Ta<sub>5</sub>Nb<sub>2</sub>C<sub>7</sub> (R-3m, no. 166), boron substituting for carbon (site 2 of 4), 4.76% B substitution; GGA-PBEsol; density of electronic states g(E) within roughly 0.4 eV on either side of the Fermi level: 0.323 states/eV per atom
MgRhSi<sub>2</sub> (Cmcm, no. 63), neutral vacancy on the silicon sublattice, 32-atom host supercell; HSEsol; density of electronic states g(E) within roughly 0.4 eV on either side of the Fermi level: 0.232 states/eV per atom
VHfNbC<sub>3</sub> (P3m1, no. 156), neutral vacancy on the vanadium sublattice, 24-atom host supercell; GGA-PBEsol (remark: doubtful: the average over energy may be far from the value at the Fermi level itself, and can even change the other way); density of electronic states g(E) within roughly 0.4 eV on either side of the Fermi level: 0.339 states/eV per atom
RhPdGa (I4mm, no. 107); v2-sregTM; density of electronic states g(E) within roughly 0.4 eV on either side of the Fermi level: 0.654 states/eV per atom
RuIrO<sub>4</sub> (I4<sub>1</sub>md, no. 109); r²SCAN; density of electronic states g(E) within roughly 0.4 eV on either side of the Fermi level: 0.457 states/eV per atom; G<sub>VRH</sub>: 107.9 GPa; isotropic Young's modulus in the Voigt–Reuss–Hill (VRH) scheme: 288.2 GPa; energy relative to the composition-weighted average of RuO<sub>2</sub> and IrO<sub>2</sub> in their P42/mnm forms: -12.78 meV per atom; Poisson's ratio from the Hill-averaged bulk and shear moduli: 0.336; aggregate compressional wave velocity V<sub>P</sub>: 6.810 km s⁻¹
Pd2Au8Ag (C2/m); HSE; density of electronic states g(E) within roughly 0.4 eV on either side of the Fermi level: 0.244 states/eV per atom
MgIr<sub>2</sub>O<sub>6</sub> (P4<sub>2</sub>/mnm, no. 136); GGA-PBEsol; density of electronic states g(E) within roughly 0.4 eV on either side of the Fermi level: 0.507 states/eV per atom; G<sub>VRH</sub>: 89.75 GPa; isotropic Young's modulus in the Voigt–Reuss–Hill (VRH) scheme: 237.5 GPa; elastic constant C<sub>11</sub>: 261.9 GPa; elastic constant C<sub>12</sub>: 201.4 GPa; elastic constant C<sub>13</sub>: 170.5 GPa
Zr3AlC2 MAX phase (P63/mmc), O substituting for C, 1 in 12; SG4; density of electronic states g(E) within roughly 0.4 eV on either side of the Fermi level: 0.313 states/eV per atom
TiNi2Te3 (P21/m), neutral Ti-on-Te antisite (next to 2 Ni and 2 Ti), 24-atom cell; DFT-LDA; density of electronic states g(E) within roughly 0.4 eV on either side of the Fermi level: 0.819 states/eV per atom
Hf<sub>4</sub>S<sub>3</sub>Se<sub>3</sub>Te<sub>2</sub> (Cm, no. 8), phosphorus substituting for selenium (site 2 of 3), sublattice concentration 1/6; r²SCAN+D3(BJ); density of electronic states g(E) within roughly 0.4 eV on either side of the Fermi level: 0.150 states/eV per atom
TiIr<sub>4</sub>Zn<sub>2</sub>Ga (P4/mmm, no. 123), zirconium substituting for titanium, sublattice concentration 1/4; vdW-DF2; density of electronic states g(E) within roughly 0.4 eV on either side of the Fermi level: 0.266 states/eV per atom
InGaSb<sub>2</sub> (C222, no. 21), neutral vacancy on the gallium sublattice (site 2 of 2), 36-atom host supercell; r²SCAN+rVV10; density of electronic states g(E) within roughly 0.4 eV on either side of the Fermi level: 0.393 states/eV per atom
WGeSi (P4mm), Ga substituting for Si (next to 1 Ge, 4 Si and 5 W), 1 in 16; GGA-PBEsol; density of electronic states g(E) within roughly 0.4 eV on either side of the Fermi level: 0.216 states/eV per atom
ZrGe<sub>3</sub>S<sub>2</sub>Se<sub>6</sub> (P1, no. 1); LDA (VWN); density of electronic states g(E) within roughly 0.4 eV on either side of the Fermi level: 0.396 states/eV per atom
Zr2NbMoS8 (Imm2); r²SCAN+SOC; density of electronic states g(E) within roughly 0.4 eV on either side of the Fermi level: 0.284 states/eV per atom
Pd6ZnBi (P4/mmm), Mg substituting for Bi, 1 in 4; GGA-PBEsol; density of electronic states g(E) within roughly 0.4 eV on either side of the Fermi level: 0.740 states/eV per atom
BaSi6 (Cmcm); HSE; density of electronic states g(E) within roughly 0.4 eV on either side of the Fermi level: 0.236 states/eV per atom
TiMoS<sub>2</sub>Te<sub>2</sub> (P-6m2, no. 187), antimony substituting for molybdenum, sublattice concentration 1/4; r²SCAN+rVV10; density of electronic states g(E) within roughly 0.4 eV on either side of the Fermi level: 0.456 states/eV per atom
TaNb4Si3 (C2/c), Ga substituting for Si (next to 8 Nb and 2 Si), 1 in 12; HSE; density of electronic states g(E) within roughly 0.4 eV on either side of the Fermi level: 0.412 states/eV per atom
Ba<sub>4</sub>LaRu<sub>3</sub>O<sub>12</sub> (R-3m, no. 166), molybdenum substituting for ruthenium (site 1 of 2), sublattice concentration 1/6; r²SCAN+rVV10 (remark: not the ground state); density of electronic states g(E) within roughly 0.4 eV on either side of the Fermi level: 0.314 states/eV per atom; spin polarisation near the Fermi level: -69.22 %; total magnetization of the cell: 8.006 Bohr magnetons; maximum spin magnetic moment on a single atom: 1.149 Bohr magnetons
Ca<sub>3</sub>Cu<sub>7</sub>MgZn (R3m, no. 160); GGA-PBEsol; density of electronic states g(E) within roughly 0.4 eV on either side of the Fermi level: 0.486 states/eV per atom; G<sub>VRH</sub>: 25.79 GPa; isotropic Young's modulus in the Voigt–Reuss–Hill (VRH) scheme: 69.46 GPa; highest Γ-point phonon frequency of the simulation cell: 311.2 cm⁻¹; energy relative to the composition-weighted average of Ca<sub>3</sub>Cu<sub>7</sub>Zn<sub>2</sub> and Ca<sub>3</sub>Cu<sub>7</sub>Mg<sub>2</sub> in their R-3m forms: -2.255 meV per atom; Poisson's ratio from the Hill-averaged bulk and shear moduli: 0.346
Sc<sub>2</sub>Ir<sub>6</sub>B (Fm-3m, no. 225); optB88-vdW (remark: doubtful); density of electronic states g(E) within roughly 0.4 eV on either side of the Fermi level: 0.457 states/eV per atom
Au<sub>6</sub>Ag (P4/mmm, no. 123), nickel substituting for gold (12-fold site), sublattice concentration 1/24; GGA-PBEsol; density of electronic states g(E) within roughly 0.4 eV on either side of the Fermi level: 0.380 states/eV per atom
Hf<sub>6</sub>RuIn<sub>2</sub> (P-62m, no. 189); GGA-PBEsol; density of electronic states g(E) within roughly 0.4 eV on either side of the Fermi level: 1.011 states/eV per atom